Calculated properties

1. Rb2AuNpO6 (I4/mmm): r2SCAN shifted to the HSE06 gap+SOC refractive index at long wavelengths 2.33, electronic permittivity 5.44, refractive index at 589 nm 2.82, birefringence at long wavelengths 0.558, birefringence at 589 nm 1.149, onset of direct absorption at 1 per μm 2.10 eV
2. pyrite-type GeN2: r2SCAN shifted to the HSE06 gap refractive index at long wavelengths 2.46, electronic permittivity 6.03, refractive index at 589 nm 2.52, Abbe number 33, onset of direct absorption at 1 per μm 4.41 eV, computed onset above band gap 0.55 eV